{"formula": "a free-standing (011) film of 5 cation layers cut from polar orthorhombic (Pmn21) HfO2", "case": "indexed on a 3.4 × 5.1 × 3.8 Å cell, at +1.5% biaxial strain, bare", "xc": "r2SCAN+rVV10", "remark": "not checked against measurements; the k-mesh can miss a band edge", "electron affinity from the bulk CBM at the positive polar surface [eV]": 3.12, "electron affinity χ of the negatively poled surface, referenced to the bulk conduction band minimum [eV]": 3.12}